DFT results

[DFT-r2SCAN] intermetallic Ca4Ag5Au2 (P2/m): ratio of absorption cross-section to particle volume for a small sphere suspended in water at wavelengths of 400 to 700 nm = 31 μm²/μm³, ratio of absorption cross-section to particle volume for a small sphere suspended in water at wavelengths of 700 to 1350 nm = 7.6 μm²/μm³
[r²SCAN+rVV10] Ag5Br6 (C2/m): ratio of absorption cross-section to particle volume for a small sphere suspended in water at wavelengths of 400 to 700 nm = 0.69 μm²/μm³, ratio of absorption cross-section to particle volume for a small sphere suspended in water at wavelengths of 700 to 1350 nm = 20 μm²/μm³
[DFT-r2SCAN] skutterudite LaOs4Sb12: ratio of absorption cross-section to particle volume for a small sphere suspended in water at wavelengths of 400 to 700 nm = 6.8 μm²/μm³, ratio of absorption cross-section to particle volume for a small sphere suspended in water at wavelengths of 700 to 1350 nm = 1.8 μm²/μm³
[DFT-r2SCAN] intermetallic Ca2InGa7 (P-4m2): ratio of absorption cross-section to particle volume for a small sphere suspended in water at wavelengths of 400 to 700 nm = 9.2 μm²/μm³, ratio of absorption cross-section to particle volume for a small sphere suspended in water at wavelengths of 700 to 1350 nm = 4.3 μm²/μm³
[DFT-r2SCAN] intermetallic NbCo2Cu (P4/mmm): ratio of absorption cross-section to particle volume for a small sphere suspended in water at wavelengths of 400 to 700 nm = 7.5 μm²/μm³, ratio of absorption cross-section to particle volume for a small sphere suspended in water at wavelengths of 700 to 1350 nm = 2.0 μm²/μm³
[DFT-r2SCAN] EuGaGe (P63/mmc): ratio of absorption cross-section to particle volume for a small sphere suspended in water at wavelengths of 400 to 700 nm = 14 μm²/μm³, ratio of absorption cross-section to particle volume for a small sphere suspended in water at wavelengths of 700 to 1350 nm = 5.2 μm²/μm³
[DFT-r2SCAN] intermetallic Ti2MoFe (P4/mmm): ratio of absorption cross-section to particle volume for a small sphere suspended in water at wavelengths of 400 to 700 nm = 12 μm²/μm³, ratio of absorption cross-section to particle volume for a small sphere suspended in water at wavelengths of 700 to 1350 nm = 4.1 μm²/μm³
[DFT-r2SCAN] YZr7 (Fm-3m): ratio of absorption cross-section to particle volume for a small sphere suspended in water at wavelengths of 400 to 700 nm = 16 μm²/μm³, ratio of absorption cross-section to particle volume for a small sphere suspended in water at wavelengths of 700 to 1350 nm = 4.8 μm²/μm³